compound	space group	case	measured	theory	remark	electron affinity [eV]
BaSe3	Cmcm	(001) surface, 5.8 Å film	-	vdW-DF3-opt1	-	4.09
Cd2STe	Pmc21	(010) surface, 15.0 Å film	-	HSE06	-	4.18
rhombohedral ScSbSe3	R3m	ultrathin sheet, 1 monolayer	-	rev-vdW-DF2	doubtful	5.26
(100)-oriented monoclinic SrReO3 surface	C2/m	12.3 Å thick layer	-	HSEsol+SOC	-	2.16
(001)-oriented orthorhombic SnO2 surface	Pnma	11.3 Å thick layer	SnO2 (P42/mnm): electron affinity = 4.8 eV	MVS	-	6.27
(110)-oriented tetragonal Hf2FePtSb2 surface	I-42d	8.8 Å thick layer	-	r²SCAN	-	4.02
(010)-oriented orthorhombic CdZn2STe2 surface	Imm2	12.8 Å thick layer	-	GGA-PBEsol	-	4.07
Sr2ZnPAs	-	(100) surface slab, approximately 14 Å thick, indexed in the ordered unit cell, with N on the outermost P sites	-	HSE12+SOC	-	1.79
(100)-oriented orthorhombic ordered Mg0.4Cd0.6S0.2Te0.8 surface	Imm2	9.0 Å thick layer	-	HSEsol	-	3.53
CdGeO3	C2/c	(001) surface, 10.5 Å film	-	r2SCAN+D3(BJ)	-	4.88
(001)-oriented orthorhombic IrPTe surface	Pbca	12.2 Å thick layer	-	r²SCAN	-	4.34
(010)-oriented monoclinic ordered Mg0.75Zn0.25O surface	Cm	8.2 Å thick layer	-	LDA	-	3.43
(100)-oriented orthorhombic TiNbO4 surface	Pmma	5.8 Å thick layer	-	HSE06	-	3.67
CsRbIn2O2	Cm	(010) surface, 3.6 Å film	-	r2SCAN+D3(BJ)-ATM	doubtful: the cells may differ in a second way, such as a distortion that only some of them made, so their differences needn't come from the stated change	1.19
Rb2PdCl3I	Amm2	(110) surface, 10.3 Å film	-	r2SCAN+rVV10	-	3.95
(001)-oriented cotunnite-type MnF2 surface	-	13.7 Å thick layer	-	GGA-PBEsol	not the ground state	3.87